wolframite-type MgMoO₄, Pd_Mo, 1-in-4 replacement / HSE06 / lattice constant a 4.653 Å / lattice constant b 5.662 Å / lattice constant c 4.972 Å / mean distance from the doped site to its 4 nearest neighbours 1.947 Å / change in volume per atom 0.582 %
In₆PAs₃Sb₂ (P4̄m2, tetragonal) / r2SCAN / lattice constant a 4.402 Å / lattice constant c 18.68 Å
Cd₄SSe₂Te (Amm2, orthorhombic) / HSE06 / lattice constant a 4.372 Å / lattice constant b 8.757 Å / lattice constant c 12.36 Å
pyrite-type PdN₂, Sc_Pd, 1-in-8 replacement / r2SCAN (remark: doubtful) / lattice constant a 4.999 Å / mean distance from the doped site to its 6 nearest neighbours 2.233 Å / change in volume per atom -1.523 %